Simulation summary

Calculations on a Ga atom (bonded to 5 O; to 6 O without the defect; 2.06 Å from the defect) at an O vacancy (charge 0; the missing O was bonded to 2 In, 1 Ga and 1 Zn; nearest metals Zn at 1.5 Å, In at 1.9 Å, Ga at 2.1 Å, In at 3.0 Å and Ga at 3.6 Å) in a-InGaZnO4 obtained at a quenching rate of 3 K ps⁻¹ with LAK on r²SCAN geometries (remark: such values missed their lab check; a learned potential made the glass; includes a lasting rearrangement of the glass; the sign means little, as η is near 1) yield a quadrupole coupling C_Q of ⁷¹Ga of -17.0 MHz.